Simulation summary

formula, system, theory, remark, result
clean TiN(100) surface, "reaction MoCl5 → MoCl4* + Cl* at a full inhibitor layer of iodoethane (bound by EtI → C2H5* + I*; 1.7 per nm²), less one molecule per cell,, 1.78 nm² cell", r²SCAN+rVV10, "not checked against measurements; its electronic state is in doubt; the inhibitors move aside, over an unknown barrier", energy of the adsorbed products relative to the separated reactants -6.37 eV
"wz-CoO(0001) with 5.7 bridging OH nm⁻², as a model of the native oxide on cobalt", "reaction O-[C6H11]* + MoCl5 → O-MoCl4* + [C6H11]Cl* at a full inhibitor layer of 3-hexyne (bound by hexyne + H* → C6H11*; 2.8 per nm²), less one molecule per cell,, 1.40 nm² cell", r²SCAN+rVV10, an unconfirmed saddle; its electronic state is in doubt, Bader charge on the reacting O atom in the transition state -1.01 e; Bader charge on the reacting C atom in the transition state 0.15 e; Bader charge on the reacting Mo atom in the transition state 1.95 e; Bader charge on the reacting Cl atom in the transition state -0.30 e
bare Ru(0001), "reaction NiCp2 → C10H9Ni* + H* (by C-H scission; NiCp2 = bis(cyclopentadienyl)nickel) at a full inhibitor layer of aniline (bound by aniline → C6H6N* + ½ H2; 1.9 per nm²), 1.57 nm² cell", rev-vdW-DF2//r²SCAN+rVV10, not checked against measurements, energy of the adsorbed products relative to the separated reactants -1.42 eV
"W (110), bare", "reaction Hf(NMe2)4 → C8H23HfN4* + H* (by C-H scission; Hf(NMe2)4 = tetrakis(dimethylamido)hafnium) at a full inhibitor layer of butanethiol (bound by BuSH → C4H9S* + ½ H2; 6.1 per nm²), less one molecule per cell,, 1.48 nm² cell", r²SCAN+rVV10, an unconfirmed saddle; the reference layer relaxed to a lower form, reacting C···H separation at the transition state 1.94 angstrom; reacting H···W separation at the transition state 1.96 angstrom; reacting C···W separation at the transition state 3.80 angstrom
a-SiO2 (4.1 OH/nm²) bearing O-Mo(PhEt)(PhEt·H)* formed by O-H* + Mo(PhEt)2 → O-Mo(PhEt)(PhEt·H)*, "reaction Mo(PhEt)(PhEt·H)* + H2 → MoH(PhEt)(PhEt·H)* + H* (with that H on an atom that held the fragment, and then MoC16H22 leaves to the gas), 1.45 nm² cell", rev-vdW-DF2//r²SCAN+rVV10, not checked against measurements; one patch of a glass that a learned potential made; the precursor's own reaction is doubtful; the slab has a lower form, "energy of the adsorbed products relative to the separated reactants -0.08 eV; overall reaction energy, separated reactants to separated products 1.19 eV; energy cost of desorbing the volatile by-product 1.27 eV"
"bare Ta(110) versus methylated amorphous SiO2 (a model of SiOCH), with 2.8 Si-CH3 and 1.4 OH per nm²", "initial uptake of bis(ethylcyclopentadienyl)ruthenium with no inhibitor, precursor at 10 Pa", transition-state theory on rev-vdW-DF2//r²SCAN+rVV10 (no better than guessing on published processes), "this method missed its lab check on sticking probabilities; first steps on ideal surfaces, not a film's selectivity; one patch of a glass that a learned potential made; the slab may have a lower form; this approach missed its lab check on selectivity; uptake on SiOCH may be too high; uptake on Ta(110) may be too high", log10 of the uptake selectivity for Ta(110) over SiOCH (ratio of rates) at 250 °C 17.8; log10 of the uptake selectivity for Ta(110) over SiOCH (ratio of rates) at 350 °C 15.0
"amorphous HfO2 surface with 6.7 OH per nm², after ligand-exchange chemisorption O-H* + Ru(dmpd)2 → O-Ru(dmpd)* + Hdmpd", "H2 adsorbed, 1.19 nm² cell, gas at 10 Pa", transition-state theory on optB88-vdW//r²SCAN+rVV10, not checked against measurements; one patch of a glass that a learned potential made; the precursor's own reaction is doubtful, "log10 of the equilibrium fractional coverage by the intact molecule at 250 °C, ignoring reactions -8.4"
"amorphous MoO3 with 4.1 OH per nm² (a model of molybdenum's native oxide), carrying the product of O-H* + Ru(tmm)(CO)3 → O-Ru(CO)3(tmm·H)*", "reaction Ru(CO)3(tmm·H)* + H2 → RuH(CO)3(tmm·H)* + H* (with that H on an atom that held the fragment), 1.46 nm² cell", HSE06-D3(BJ)//r²SCAN+rVV10, not checked against measurements; a lower path may exist; its electronic state is in doubt; one patch of a glass that a learned potential made; the path was followed in a higher electronic state, activation energy from the adsorbed state 1.85 eV; transition-state energy relative to the separated reactants 1.63 eV
a-Si3N4 with 4.3 F/nm² and 4.3 NH/nm², "reaction N-H* + Ru(PhEt)(Et-chd) → N-Ru(PhEt)(Et-chd·H)* (Ru(PhEt)(Et-chd) = (1-ethyl-1,4-cyclohexadiene)(ethylbenzene)ruthenium), 1.16 nm² cell", ωB97M-V//r²SCAN+rVV10, not checked against measurements; its edge-sharing tetrahedra may be unusually reactive; one patch of a glass that a learned potential made; the path runs on past a lower product; the slab has a lower form, energy of the adsorbed products relative to the separated reactants 0.35 eV
"disordered RuO2 layer on Ru(0001), with 3.8 OH per nm² (a model of ruthenium's native oxide)", "reaction Ru(chd)(CO)3 → Ru(CO)3* + chd* (Ru(chd)(CO)3 = tricarbonyl(1,3-cyclohexadiene)ruthenium), 1.57 nm² cell", r²SCAN+rVV10, "this method missed its lab check on barriers; a lower, reacted state exists; one patch of a glass that a learned potential made; the saddle may be that of another motion", activation energy from the adsorbed state 1.49 eV
"hydroxylated rutile SnO2(110) surface, terminal OH density 4.7 nm⁻² and bridging OH density 4.7 nm⁻²", "tricarbonyl(trimethylenemethane)ruthenium adsorbed on a full inhibitor layer of (dimethylamino)trimethylsilane (bound by SiMe3(NMe2) + H* → SiC3H9* + C2H7N; 2.3 per nm²), 1.29 nm² cell", r²SCAN+rVV10, not checked against measurements; sensitive to the slab's thickness, "molecular E_ads, negative for exothermic adsorption -0.40 eV"
"Pt (111), bare", "reaction Hf(NMe2)4 → Hf(NMe2)3* + NMe2* (Hf(NMe2)4 = tetrakis(dimethylamido)hafnium) at a full inhibitor layer of butanal (bound by butanal → C4H7O* + ½ H2; 5.4 per nm²), less one molecule per cell,, 1.67 nm² cell, gas at 10 Pa", transition-state theory on optB88-vdW//r²SCAN+rVV10, "not checked against measurements; from a constrained structure, not a true saddle; the reference layer relaxed to a lower form; with estimated vibrations", "log10 of the first-order rate constant for reaction of the adsorbed species, in s⁻¹, at 250 °C -18.6"
amorphous WO3 with 4.1 OH per nm² (a model of tungsten's native oxide), "reaction Mo(PhEt)2 → Mo(PhEt)* + PhEt (Mo(PhEt)2 = bis(ethylbenzene)molybdenum), 1.46 nm² cell", r²SCAN+rVV10, not checked against measurements; one patch of a glass that a learned potential made, "overall reaction energy, separated reactants to separated products -0.77 eV"
amorphous Al2O3 with 7.2 OH per nm², "reaction [C6H5N]H* + InCp → [C6H5N]In* + CpH (InCp = (cyclopentadienyl)indium) at a full inhibitor layer of aniline (bound by aniline + OH* → C6H6N* + H2O; 4.5 per nm²), less one molecule per cell,, 1.11 nm² cell, gas at 10 Pa", transition-state theory on HSE06-D3(BJ)//r²SCAN+rVV10, not checked against measurements; one patch of a glass that a learned potential made; the slab has a lower form; with estimated vibrations, "log10 of the site-normalized net reaction rate in s⁻¹ at 150 °C, with competing channels neglected -11.2; log10 of the site-normalized net reaction rate in s⁻¹ at 250 °C, with competing channels neglected -9.1; log10 of the site-normalized net reaction rate in s⁻¹ at 350 °C, with competing channels neglected -7.5"
"Cu (111), bare", "bis(acetylacetonato)dicarbonylruthenium adsorbed on a full inhibitor layer of aniline (bound by aniline → C6H6N* + ½ H2; 5.4 per nm²), less one molecule per cell,, 1.48 nm² cell", rev-vdW-DF2//r²SCAN+rVV10, not checked against measurements, "molecular E_ads, negative for exothermic adsorption -0.51 eV"
"Si(100)-(2×1), with one H on each dimer atom, carrying the product of MoOF4 → MoOF4* (with new covalent bonds, with further changes of bonds)", "reaction MoF4(μ-O)* + H2 → MoHF3(μ-O)* + HF, 1.18 nm² cell", r²SCAN+rVV10, other bonds change too; the precursor's own reaction is doubtful, bond distance of the new Mo-H bond in the final state 1.68 angstrom
OH-terminated amorphous TiO2 (4.1 OH nm⁻²), "TiCl4 adsorbed on a full inhibitor layer of (dimethylamino)trimethylsilane (bound by SiMe3(NMe2) + H* → SiC3H9* + C2H7N; 3.4 per nm²), 1.46 nm² cell", HSE06-D3(BJ)//r²SCAN+rVV10, not checked against measurements; one patch of a glass that a learned potential made, "molecular E_ads, negative for exothermic adsorption -1.31 eV"
Mo(110) + (2×1)-O(3-fold hollow) at θ = 1/2, "reaction Ru(tmm)(CO)3 → Ru(tmm)(CO)2* + CO* (Ru(tmm)(CO)3 = tricarbonyl(trimethylenemethane)ruthenium), 1.12 nm² cell, gas at 10 Pa", transition-state theory on r²SCAN+rVV10, "this method missed its lab check on sticking probabilities; a lower, reacted state exists", "log10 of the forward prefactor in s⁻¹ at 250 °C, with the adsorbed state as the initial state 13.8; log10 of the first-order rate constant for reaction of the adsorbed species, in s⁻¹, at 250 °C 8.1"
"hydroxylated wurtzite ZnO(0001), with 5.6 bridging OH per nm²", "bis(ethylcyclopentadienyl)ruthenium adsorbed on a full inhibitor layer of (dimethylamino)trimethylsilane (bound by SiMe3(NMe2) + H* → SiC3H9* + C2H7N; 2.8 per nm²), less one molecule per cell,, 1.44 nm² cell", transition-state theory on optB88-vdW//r²SCAN+rVV10, not checked against measurements; the polar slab has an unscreened field; with estimated vibrations, Arrhenius E_a for molecular desorption at 250 °C 1.10 eV; log10 of the molecular desorption rate constant in s⁻¹ at 150 °C 5.1; log10 of the molecular desorption rate constant in s⁻¹ at 250 °C 7.6; log10 of the molecular desorption rate constant in s⁻¹ at 350 °C 9.3
"bare cubic TaN(100), distorted", "reaction MoO2Cl2 → MoO2Cl* + Cl* at a full inhibitor layer of pyridine (bound by pyridine → C5H4N* + ½ H2; 5.2 per nm²), less one molecule per cell,, 1.54 nm² cell", rev-vdW-DF2//r²SCAN+rVV10, not checked against measurements; its electronic state is in doubt; the ideal slab's distortion is peculiar to this cell, energy of the adsorbed products relative to the separated reactants -2.53 eV
"Ge(100)-(2×1), with one H on each dimer atom", "reaction AsH3 → AsH2* + H*, 1.28 nm² cell, gas at 10 Pa", transition-state theory on rev-vdW-DF2//r²SCAN+rVV10, "this method missed its lab check on sticking probabilities; the product can fall back, so it assumes a further step that takes 1 s; with estimated vibrations", "log10 of the site-normalized net reaction rate in s⁻¹ at 150 °C, with competing channels neglected -18.2; log10 of the site-normalized net reaction rate in s⁻¹ at 250 °C, with competing channels neglected -16.0; log10 of the site-normalized net reaction rate in s⁻¹ at 350 °C, with competing channels neglected -15.5; log10 of the site-normalized net reaction rate in s⁻¹ at 450 °C, with competing channels neglected -15.0"
"AlN(0001), with NH2 on three in four of the top Al atoms and NH3 on the rest, carrying the product of N-H* + MoCp2H2 → N-MoH2(C5H5)* + CpH", "reaction MoH2(C5H5)* + H2 → MoH3* + CpH, 1.00 nm² cell, gas at 10 Pa", transition-state theory on r²SCAN+rVV10, not checked against measurements; a higher saddle may lie on the way; a spin crossing wasn't calculated; the polar slab has an unscreened field; the precursor's own reaction is doubtful, "Arrhenius activation energy of the reaction from the adsorbed state at 250 °C 1.27 eV; log10 of the forward prefactor in s⁻¹ at 250 °C, with the adsorbed state as the initial state 9.9; log10 of the first-order rate constant for reaction of the adsorbed species, in s⁻¹, at 250 °C -2.4; log10 of the backward rate constant (s⁻¹) at 250 °C 1.1; log10 of the gross forward rate per site in s⁻¹ at 250 °C, not corrected for the reverse reaction -10.2"
H-terminated 4H-SiC(0001) (one H per surface Si atom), "reaction Si-H* + MoCl5 → Si-Cl* + MoHCl4, 0.98 nm² cell", HSE06-D3(BJ)//r²SCAN+rVV10, not checked against measurements; on the hexagonally stacked one of this polytype's two terraces, "energy of the adsorbed products relative to the separated reactants -1.08 eV; overall reaction energy, separated reactants to separated products -0.52 eV; energy cost of desorbing the volatile by-product 0.56 eV"
2×1 reconstruction of the Si0.5Ge0.5 (100) surface terminated with one hydrogen per dimerized atom, "reaction Si-H* + MoF6 → Si-F* + MoHF5, 1.22 nm² cell", rev-vdW-DF2//r²SCAN+rVV10, r2SCAN+rVV10 missed its lab check on barriers; one random arrangement of the alloy; the path was followed in a higher electronic state, transition-state energy relative to the separated reactants 0.32 eV
"hydroxylated (-111) surface of monoclinic ZrO2, with 4.5 bridging OH groups per nm²", "tetrakis(dimethylamido)hafnium adsorbed on a full inhibitor layer of acetic acid (bound by AcOH + OH* → C2H3O2* + H2O; 4.5 per nm²), 1.33 nm² cell", ωB97M-V//r²SCAN+rVV10, not checked against measurements, "molecular E_ads, negative for exothermic adsorption -1.07 eV"